When dissociative electron attachment to gas-phase CH3CHF yielding CH3CH⁻ + F (parent molecule: 1-fluoroethyl radical) is calculated with B2GP-PLYP-D3(BJ)//ωB97X-D3(BJ) (remark: not checked against measurements), the thermochemical threshold energy at 0 K is 4.89 eV.
When the gas-phase dissociative ionization e⁻ + AlMe2(SH) → AlMe(SH) + CH3⁺ + 2 e⁻ is calculated with CCSD(T)//ωB97X-D3(BJ) (remark: not checked against measurements), the thermochemical threshold energy at 0 K is 13.33 eV.
We ran r2SCAN-D4//ωB97X-D3(BJ) on the gas-phase dissociative electron attachment e⁻ + ZnEt(OMe) → Zn(OMe) + C2H5⁻ (remark: not checked against measurements) and found that its thermochemical threshold energy at 0 K is 3.14 eV.
We ran ωB97M-V//ωB97X-D3(BJ) on the gas-phase dissociative ionization e⁻ + AlMe(OtBu) → AlMe + OtBu⁺ (rearranged) + 2 e⁻ (remark: not checked against measurements) and found that its thermochemical threshold energy at 0 K is 9.11 eV.